Calculated properties

Formula, Symmetry, Method, Result, lab value
tetragonal germanium disulphide, "I-42d, #122", r2SCAN+rVV10, ρ 3.25 g cm⁻³; formation energy with respect to competing phases -118 meV atom⁻¹; crystal binding energy relative to isolated atoms 3.80 eV per atom, "GeS2 (phase not stated): density 2.94 g/cm³ (287 K), cohesive energy 3.63 eV per atom (heats of formation)"
osmium silicide Os₇Si₈, "R3, #146", r2SCAN, ρ 12.55 g cm⁻³; crystal binding energy relative to isolated atoms 6.62 eV per atom; electronic density of states at the Fermi level N(EF) 0.374 per eV per atom, -
Cd7Zn24GeSiTe31, R3m, r2SCAN, ρ 5.58 g cm⁻³; formation energy with respect to competing phases 43 meV atom⁻¹; crystal binding energy relative to isolated atoms 2.41 eV per atom, -
indium(II) telluride (InTe), "P6₃/mmc, #194", r2SCAN+rVV10, ρ 5.60 g cm⁻³; formation energy with respect to competing phases -40 meV atom⁻¹; crystal binding energy relative to isolated atoms 3.01 eV per atom, "InTe (tetragonal, I4/mcm): density 6.29 g/cm³"
yttrium manganese boride YMnB₂, "Pnma, #62", r2SCAN, ρ 5.51 g cm⁻³; formation energy with respect to competing phases 46 meV atom⁻¹; crystal binding energy relative to isolated atoms 5.40 eV per atom; electronic density of states at the Fermi level N(EF) 0.08 per eV per atom, -
LaMo₆S₄Se₄, "P1, #1", r2SCAN, ρ 6.38 g cm⁻³; formation energy with respect to competing phases 6 meV atom⁻¹; crystal binding energy relative to isolated atoms 4.99 eV per atom; electronic density of states at the Fermi level N(EF) 0.52 per eV per atom, -
Rh4Ga3Sn, P4/mmm, PBEsol, ρ 10.77 g cm⁻³; formation energy with respect to competing phases 43 meV atom⁻¹; electronic density of states at the Fermi level N(EF) 0.33 per eV per atom, -
Ti3VRe2O, Fd-3m, r2SCAN, ρ 10.02 g cm⁻³; crystal binding energy relative to isolated atoms 6.28 eV per atom; electronic density of states at the Fermi level N(EF) 0.362 per eV per atom, -
CsAl3Si2F18, P3m1, r2SCAN, ρ 3.06 g cm⁻³; formation energy with respect to competing phases 62 meV atom⁻¹; crystal binding energy relative to isolated atoms 5.10 eV per atom, -
SrAgCuSiTe4, I-4, r2SCAN, ρ 5.50 g cm⁻³; formation energy with respect to competing phases 62 meV atom⁻¹; crystal binding energy relative to isolated atoms 3.33 eV per atom, -
thallium hafnium molybdenum oxide Tl₈HfMo₆O₂₄, "C2/m, #12", r2SCAN, ρ 6.63 g cm⁻³; formation energy with respect to competing phases 0 meV atom⁻¹; crystal binding energy relative to isolated atoms 5.14 eV per atom, -
FGdNi₁₂O₃₁Zn₇, "Cm, #8", r2SCAN+U, ρ 5.89 g cm⁻³; formation energy with respect to competing phases 115 meV atom⁻¹, -
zinc niobium sulfide ZnNb₄S₈, "P6₃mc, #186", r2SCAN, ρ 4.38 g cm⁻³; formation energy with respect to competing phases 35 meV atom⁻¹; crystal binding energy relative to isolated atoms 5.11 eV per atom; electronic density of states at the Fermi level N(EF) 0.46 per eV per atom, -
rhombohedral germanium(II) selenide, -, r2SCAN+rVV10, ρ 5.49 g cm⁻³; formation energy with respect to competing phases 54 meV atom⁻¹; crystal binding energy relative to isolated atoms 3.57 eV per atom, "GeSe (Pnma): density 5.6 g/cm³, cohesive energy 642 kJ/mol (heats of formation)"
thortveitite-type dicalcium diarsenate, "C2/m, #12", r2SCAN, ρ 3.59 g cm⁻³; formation energy with respect to competing phases 9 meV atom⁻¹; crystal binding energy relative to isolated atoms 4.98 eV per atom, -
IrPt6ZnSi4, P-43m, OFR2, ρ 13.99 g cm⁻³; electronic density of states at the Fermi level N(EF) 0.28 per eV per atom, -